Simulation summary

crystal, space group, case, method, remark, stored energy of the relaxed damage [eV]
SiC, "P63mc, #186", "primary C recoil, polytype 4H, PKA site: one of the inequivalent sites, coordination: 4 Si, cell: 192 atoms, 0 K, recoil angle: ~3° to [10-10] and 59° to a bonded neighbor's direction, impact parameter: 0.7 Å to Si at 3.5 Å along the recoil axis, recoil energy: 32.6 eV, one trajectory", RPBE on r²SCAN geometries, "not checked against measurements; run without spin, though a magnetic state lies lower", 10.99
InP, F-43m, "recoiling In atom, bonded to 4 P, 144-atom cell at 0 K, kicked along [0.34 0.92 -1], 49° from pointing at a bonded neighbour, on a line that passes 1.0 Å from the In atom 4.0 Å ahead, one trajectory after a recoil of 14.3 eV", PBEsol on r²SCAN geometries, not checked against measurements, 4.84
InGaAs2, -, "primary In recoil, CuAu-ordered zinc blende, PKA bonded to 4 As, 144-atom supercell, 0 K, recoil along [0.59 -0.24 1], 47° from the nearest bond direction, impact parameter 1.1 Å to the As atom 4.7 Å ahead, single trajectory at E_PKA = 13.1 eV", PBEsol on r²SCAN geometries, not checked against measurements, 3.32
AlSb, "F-43m, #216", "primary Al recoil, E_recoil = 9.95 eV, single run, T = 0 K, N = 144 atoms, CN = 4 (Sb), PKA direction [-1 1 0.2], 43° off the PKA→Sb bond vector, impact parameter b = 0.6 Å to Al 4.3 Å ahead", HSE06 on r²SCAN geometries, not checked against measurements, 4.93